Simulation summary

We ran PBEsol on monoclinic Au4InSi (C2) and found that its enthalpy of formation is -0.1 eV atom⁻¹.
We ran MACE-MPA-0 (machine-learned potential) on ScY2N3 (P-3m1) and found that its enthalpy of formation is -1.8 eV atom⁻¹.
We ran PBE on trigonal Hg2AsCl (P3m1) (constrained to the Cd2AsCl lattice) (remark: doubtful) and found that its mean Fermi speed is 3.457 10⁵ m/s.
When a sheet of Hg6Si2O7 (-2.4% uniaxial strain along a shortest lattice vector) is calculated with PBE, the strain energy per atom is 1.047 meV/atom and the uniaxial stress (tension positive) is -0.280 N/m.
We ran GFN1-xTB (tight binding) on GeSi3 (Fmm2) (-1.5% uniaxial strain along [001]) and found that its cell volume per atom is 24 Å3/atom.
When AgH4YO4 (P2/m) is calculated with vdW-DF2, the theoretical E_gap is 1.7 eV.
We ran PET-MAD-S 1.6 (machine-learned potential) on cubic perovskite CsCdF3 (Pm-3m) and found that its longitudinal sound speed in the polycrystalline material is 4.174 km s⁻¹, its speed of sound (shear waves, polycrystal) is 2.183 km s⁻¹ and its θ_D^el is 277.9 K. Experimentally, it has a longitudinal speed of sound of 4.226 km/s (cubic perovskite, 298 K, Hill average of single-crystal elastic constants, ultrasonic pulse) and a Debye temperature of 284.2 K (perovskite (cubic), 298 K, from elastic constants, from room-temperature elastic constants, Hill average).
We ran PBEsol on trigonal GaBPAs (P3m1) and found that its DOS near E_F (about ±0.2 eV) is 0.115 states/eV per atom.
When a nanosheet of ordered MoS0.5Se1.5 (under an in-plane biaxial strain of +1.5%) is calculated with GFN1-xTB (tight binding) (remark: without LO-TO splitting), the highest optical phonon frequency at Γ is 349 cm-1.
We ran PBEsol on monoclinic ordered NiGe0.5Si0.5 (P2_1/m) (under uniaxial strain of +2.4% in the [100] direction) and found that its DOS near E_F (about ±0.2 eV) is 0.301 states/eV per atom and its uniaxial stress (tension positive) is 3.822 GPa.
When BaNbO3 (Pm-3m) (at 20 GPa) is calculated with PET-MAD-S 1.6 (machine-learned potential) (remark: without LO-TO splitting), the highest optical phonon frequency at Γ is 689 cm-1.
We ran revTPSS on MnZn4 (Im-3m) (remark: not the ground state; doubtful) and found that its DOS near E_F (about ±0.4 eV) is 0.735 states/eV per atom.
When tetragonal CaAl2ZrO6 (P4/mmm) is calculated with PBE, the enthalpy of formation is -2.9 eV atom⁻¹.
When HfNiAs (Pnma) is calculated with PBE, the enthalpy of formation is -0.8 eV atom⁻¹.
We ran Vashishta (force field) on 4H-SiC (P63mc) (+0.8% uniaxial strain along [1-100]) and found that its strain energy per atom is 0.684 meV/atom and its uniaxial stress (tension positive) is 2.639 GPa.
When zircon lutetium orthovanadate is calculated with PBEsol (remark: doubtful), the hole conductivity effective mass (directional harmonic mean) is 4.243 m_e.